First-principles data

amorphous InGaZnO4 (cooled at 3 K/ps), O atom (bonded to 3 In and 1 Ga; 2.76 Å from the defect) at interstitial H (charge -1; as H on metal; nearest metals Zn at 1.7 Å, In at 2.0 Å, Ga at 2.4 Å, Zn at 3.0 Å and Ga at 3.1 Å); HSE06 on r2SCAN geometries (remark: such values missed their lab check; a learned potential made the glass; usually not the lowest form at this charge); nuclear quadrupole coupling constant C_Q of ¹⁷O -2.45 MHz